Calculated properties

- CrZn in #129: PBEsol volume 12.5 A^3/atom
- VNbTaO₆ in #102, ferromagnetically ordered: PBEsol volume 11.2 A^3/atom
- RbAgSiBr₆ in #149: PBEsol average electron effective mass 0.69 m0
- C₂H₇NS in #9: HSE06+D3 average electron effective mass 1.20 m0
- Ag₃BrI₂ in #44: PET-OMat-S (machine-learned potential) arithmetic mean of the Voigt and Reuss shear moduli 5.34 GPa, Young's modulus (Voigt–Reuss–Hill average) 15.02 GPa, Poisson's ratio (Voigt–Reuss–Hill average) 0.405, vL (polycrystal) 2.531 km s⁻¹, shear sound speed (polycrystalline) 1.010 km s⁻¹, Debye temperature from elastic constants 104.4 K
- BaCaHgP₂ in #36: PET-MAD-S 1.6+D3(BJ) (machine-learned potential) volume 25.8 A^3/atom
- AgInSe₂ in #40: r²SCAN D_calc 5.605 g/cm3, nearest-neighbor distance averaged over all atoms 2.584 Å, lattice parameter a 8.657 Å, lattice constant b 8.643 Å, cell length c 12.06 Å, ⟨dNN⟩ (In site, 4-fold coordination) 2.642 Å; vs experiment: AgInSe2 (chalcopyrite, I-42d): density = 5.8 g/cm³
- FePt4Ni4 in I4/mmm: PET-OMat-S (machine-learned potential) E_f -0.15 eV atom⁻¹
- Cs₃H₂F in #71: r2SCAN+D3(BJ) computed band gap 3.14 eV
- GeS in #74: r2SCAN+D3(BJ) maximum first-shell Ge–neighbour separation r_max 2.472 Å
- Zn₂Sn₂As₃P in #5: r²SCAN harmonic average of the effective mass of holes over crystal directions 0.106 m0
- W5Si3 in I4/mcm, at 6 GPa: optB86b-vdW density of states within about 0.4 eV of the Fermi energy 0.558 states/eV per atom
- Rb₂TlGaCl₆ in #123: PET-OMat-S (machine-learned potential) (remark: without LO-TO splitting) top zone-centre optical mode 268 cm^-1
- ScAl₆GaN₈ in #156: SevenNet-0+D3(BJ) (machine-learned potential) volume 11.0 A^3/atom
- SeO₂ in #19: MGGAC harmonic average of the effective mass of holes over crystal directions 5.793 m0
- BaSrNi₂Sn₂ in #8, +1.5% biaxial strain parallel to (001): PET-MAD-S 1.6 (machine-learned potential) volume 27.0 A^3/atom